## amorphous aluminum silicon oxynitride (Si/(Al+Si) = 0.5, N/(N+O) = 0.1)
r2SCAN+rVV10 results
remark: a learned potential made the glass; this method failed its lab check; its conductivities tend to be low
thermal conductivity (Allen-Feldman, 100 K): 0.475 W/mK
thermal conductivity (Allen-Feldman, 150 K): 0.714 W/mK
thermal conductivity (Allen-Feldman, 200 K): 0.891 W/mK
thermal conductivity (Allen-Feldman, 250 K): 1.02 W/mK
thermal conductivity (Allen-Feldman, 400 K): 1.25 W/mK
thermal conductivity (Allen-Feldman, 500 K): 1.32 W/mK

## amorphous Al$_{0.42}$Mg$_{0.24}$Hf$_{0.22}$Y$_{0.12}$O$_{1.49}$
r2SCAN+rVV10 results
remark: a learned potential made the glass; this method failed its lab check; its conductivities tend to be low
thermal conductivity (Allen-Feldman, 600 K): 1.21 W/mK

## amorphous Si56Zr23Sr16Mg5 oxynitride with 54% N
r2SCAN+rVV10 results
remark: a learned potential made the glass; this method failed its lab check; its conductivities tend to be low
thermal conductivity (Allen-Feldman, 100 K): 0.382 W/mK
thermal conductivity (Allen-Feldman, 150 K): 0.538 W/mK
thermal conductivity (Allen-Feldman, 200 K): 0.651 W/mK
thermal conductivity (Allen-Feldman, 250 K): 0.735 W/mK
thermal conductivity (Allen-Feldman, 400 K): 0.882 W/mK
thermal conductivity (Allen-Feldman, 500 K): 0.934 W/mK

## amorphous Hf48Sc23Al19La10 oxide
r2SCAN+rVV10 results
remark: a learned potential made the glass; this method failed its lab check; its conductivities tend to be low
thermal conductivity (Allen-Feldman, 100 K): 0.390 W/mK
thermal conductivity (Allen-Feldman, 150 K): 0.557 W/mK
thermal conductivity (Allen-Feldman, 200 K): 0.685 W/mK
thermal conductivity (Allen-Feldman, 250 K): 0.778 W/mK
thermal conductivity (Allen-Feldman, 400 K): 0.928 W/mK
thermal conductivity (Allen-Feldman, 500 K): 0.975 W/mK